1. La₃Ni₄Ga₂ intermetallic (C2/m): DFT (r2SCAN) elastic modulus c44 37.6 GPa, elastic modulus c55 24.1 GPa, elastic modulus c66 12.9 GPa, elastic modulus c15 -12.3 GPa, elastic modulus c25 -4.9 GPa, elastic modulus c35 16.2 GPa
2. Pt: DFT (r2SCAN) elastic modulus c11 331 GPa, elastic modulus c12 243 GPa, elastic modulus c44 55.0 GPa [measured: C11 347 GPa (cubic, single crystal, 298 K), C12 250.7 GPa (cubic, single crystal), C44 76.5 GPa (fcc)]
3. BaCuAl6 (P4/mmm): DFT (r2SCAN) elastic modulus c11 119 GPa, elastic modulus c12 23.0 GPa, elastic modulus c13 45.7 GPa, elastic modulus c33 142 GPa, elastic modulus c44 50.7 GPa, elastic modulus c66 42.0 GPa
4. Ni₈PdS₈ (nickel palladium sulfide) (Fm-3m): DFT (r2SCAN) elastic modulus c11 129 GPa, elastic modulus c12 90.6 GPa, elastic modulus c44 35.1 GPa
5. YZnAl₃ intermetallic (I4mm): DFT (r2SCAN) elastic modulus c11 131 GPa, elastic modulus c12 56.4 GPa, elastic modulus c13 58.7 GPa, elastic modulus c33 149 GPa, elastic modulus c44 51.5 GPa, elastic modulus c66 59.0 GPa
6. Y₂W₂O₇ (yttrium tungsten oxide) (C2/m): r2SCAN+U elastic modulus c46 -3.0 GPa
7. K₃Hg₁₁ intermetallic (Immm): DFT (r2SCAN) elastic modulus c11 26.7 GPa, elastic modulus c12 18.0 GPa, elastic modulus c13 11.1 GPa, elastic modulus c22 18.4 GPa, elastic modulus c23 13.4 GPa, elastic modulus c33 25.2 GPa
8. CuAuO₂ (copper gold oxide) (C2/m): DFT (r2SCAN) elastic modulus c11 53.5 GPa, elastic modulus c12 41.1 GPa, elastic modulus c13 43.8 GPa, elastic modulus c22 290 GPa, elastic modulus c23 71.0 GPa, elastic modulus c33 255 GPa